Calculated properties

Mg2Ga5 (I4/mmm, no. 139), V(Ga)^{×} center (8-fold site), 28-atom cell, Mg-rich by optPBE-vdW (remark: doubtful: it includes the strain energy of another functional's geometry) -> formation energy 0.70 eV
UNi4Al (F-43m), neutral U-on-Ni antisite, 24-atom cell, from the pure elements by SevenNet-0 (machine-learned potential) -> formation energy 1.10 eV
VPtGa (Cmcm, no. 63), Vac(Pt)^{×} center, 24-atom cell, from the pure elements by mBEEF (remark: doubtful: it includes the strain energy of another functional's geometry) -> formation energy 2.60 eV
Ag2Zn7 (P-31m, no. 162), V(Ag)^{×} center, 27-atom cell, Zn-rich by PBEsol -> formation energy 0.64 eV
Rb2Na2ThO4 (C2/m), neutral H interstitial, 27-atom cell, from the pure elements by r2SCAN+D3(BJ) -> formation energy 1.00 eV
Hf3NbAl8 (R3m, no. 160), Nb(Al)^{×} center (site 2 of 4), 48-atom cell, from the pure elements by PET-OMAD-S (machine-learned potential) -> formation energy 0.43 eV
beta-UNiO4, V(O)^{×} center (next to 2 Ni and 1 U), 24-atom cell, from the pure elements by TM (remark: doubtful: it includes the strain energy of another functional's geometry) -> formation energy 3.84 eV
TaNbP2 (Pc), neutral Nb vacancy (site 2 of 2), 32-atom cell, from the pure elements by HSE06 (remark: doubtful: it includes the strain energy of another functional's geometry) -> formation energy 5.36 eV
Fe4CoNi3B4 (Amm2, no. 38), Ni(Fe)^{×} center (next to 4 B, 1 Co, 3 Fe and 7 Ni), 36-atom cell, from the pure elements by HSE06 (remark: doubtful: it includes the strain energy of another functional's geometry) -> formation energy -0.36 eV
Ba2YB2O6Cl (P21/m), neutral O vacancy (site 2 of 4), 48-atom cell, from the pure elements by PBEsol -> formation energy 6.28 eV
TaW3SSe7 (Pm, no. 6), V(Se)^{×} center (site 1 of 7), 24-atom cell, from the pure elements by rVV10 -> formation energy 3.03 eV
Co2Ni2InSb (P-6m2, no. 187), V(In)^{×} center, 36-atom cell, from the pure elements by TM (remark: not the ground state; doubtful: it includes the strain energy of another functional's geometry) -> formation energy 0.10 eV